Task: estimate the r2SCAN+rVV10 result for HfCl4 on the fully Ge–H terminated Ge(110) surface (coverage 0.74 per nm², intact).
Answer: nearest nonbonded approach of adsorbate Hf to surface H 2.84 angstrom and maximum change in Hf–Cl bond length upon adsorption 0.009 angstrom

Q: What does r2SCAN+rVV10 give for Hf(NMe2)4 adsorbed on TiN(111), with a full layer of NH in the places of the next N (coverage 0.68 per nm², intact) (remark: an idealized termination)?
A: The nearest nonbonded approach of adsorbate Hf to surface H is 3.39 angstrom and the maximum change in Hf–N bond length upon adsorption is 0.012 angstrom.

Q: What does r2SCAN+rVV10 give for HfCp(NMe2)3 adsorbed on Si0.5Ge0.5(100)-(2×1), with one H on each dimer atom (coverage 0.82 per nm², intact) (remark: one random arrangement of the alloy)?
A: The nearest nonbonded approach of adsorbate Hf to surface H is 3.37 angstrom, the maximum change in Hf–C bond length upon adsorption is -0.028 angstrom and the maximum change in Hf–N bond length upon adsorption is 0.017 angstrom.

Task: estimate the r2SCAN+rVV10 result for HfCp2Me2 adsorbed on β-Si3N4(0001) with 6.0 NH2 and 6.0 NH per nm² (coverage 0.67 per nm², intact).
Answer: nearest nonbonded approach of adsorbate Hf to surface H 3.23 angstrom and maximum change in Hf–C bond length upon adsorption 0.018 angstrom

Task: estimate the r2SCAN+rVV10 result for HfCl4 on the (101) surface of α-cristobalite SiO2 carrying 4.9 Si–CH3 groups per nm² (coverage 0.61 per nm², intact).
Answer: nearest nonbonded approach of adsorbate Hf to surface H 2.93 angstrom and maximum change in Hf–Cl bond length upon adsorption 0.010 angstrom